First-principles data

cadmoselite (cadmium(II) selenide) by HSE06 -> a 4.350 Å, lattice parameter c 7.088 Å; vs lab value: a = 4.298, c = 7.015 Å (hexagonal)
BaSc₂O₄ (I4₁/amd, #141) by HSE06 -> a 6.662 Å, lattice parameter c 9.435 Å
SnSi₄C (P3m1, #156), substitutional B on the C site, substitution level 1/4 by r2SCAN -> a 3.747 Å, lattice parameter c 9.331 Å, average distance from the impurity site to its closest neighbour 1.970 Å, volumetric strain based on volume per atom 0.891 %
Au₆AgSn₅ (Pm, #6), substitutional Zn on the Ag site, substitution level 1/4 by r2SCAN -> a 4.208 Å, lattice parameter b 5.665 Å, lattice parameter c 11.41 Å, average distance from the dopant site to its 6 nearest neighbors 2.714 Å, volumetric strain based on volume per atom -0.286 %